First-principles data

compound, system, functional, remark, result
otherwise clean GaN(10-10), "reaction C2H5* + H* → C2H6(g) (recombinative desorption) at two top atoms that face each other across a trough (Ga-C2H5 and N-H), 1.32 nm² cell", HSE06-D3(BJ)//r²SCAN+rVV10, not checked against measurements, "E_rxn to fully separated products 1.19 eV; ΔE(ads. products), pre-desorption reaction energy 0.74 eV; E_des (product) 0.44 eV"
reaction NiH(tmeda)Cl* + H* → Ni(tmeda)Cl* + H2* on Al-terminated Ni2Al3(10-11), tmeda: tetramethylethylenediamine, RPBE//rev-vdW-DF2, this method puts whole depositions too far uphill, ΔE of reaction with adsorbates at infinite separation 0.61 eV
GeSe glass, "reaction Ge-Se + H2 → Ge-H + H-Se of one molecule with one Ge-Se bond, lowest value found among bonds of this type", r²SCAN+rVV10, this method missed its lab check on reaction energies; a learned potential made the glass, product-state energy with the free molecule plus empty glass as the zero of energy (negative = more stable) 0.09 eV
Ni(PF₃)₃* dissociation to Ni(PF₃)₂* and PF₃* on the mixed Ni/Si termination of NiSi(010) (b < a < c setting), -, optB88-vdW//rev-vdW-DF2, this method puts whole depositions too far uphill; the surface itself rearranges, ΔE of reaction with adsorbates at infinite separation -0.56 eV
unpassivated Al(111) surface, "reaction F* + SiF3* → SiF4 (ligand's removal by a reducing agent's fragment; following SiF4 → SiF3* + F*; the grafted Si is bonded to one Al of the surface), 1.10 nm² surface cell", r²SCAN+rVV10, not checked against measurements; other bonds change too; the reference surface isn't in its lowest form, "E_rxn to fully separated products 0.08 eV; ΔE(ads. products), pre-desorption reaction energy 0.00 eV; E_des (product) 0.08 eV"
"ZrI* dissociation into Zr* and I* on the Si-terminated ZrSi₂ (021) slab, axes labelled so that c < a < b", -, rev-vdW-DF2, this method puts whole depositions too far uphill, ΔE of reaction with adsorbates at infinite separation 0.43 eV
reaction Co(Me-amd)2* → Co(Me-amd)* + Me-amd* on Co/Si-terminated CoSi2(110), "Me-amd: N,N'-dimethylacetamidinate", optB88-vdW//rev-vdW-DF2, this method puts whole depositions too far uphill, ΔE of reaction with adsorbates at infinite separation -2.38 eV
MgF₂ surface with (110) orientation, "ligand transfer F* + AlCl(CH3)2 → Cl* + AlF(CH3)2, which hands Cl to a top Mg atom (originally bonded to 5 F), 1.58 nm² surface cell", ωB97M-V//r²SCAN+rVV10, not checked against measurements; the ligand ends on another atom, energy change from the most tightly bound state found to the separated products 2.20 eV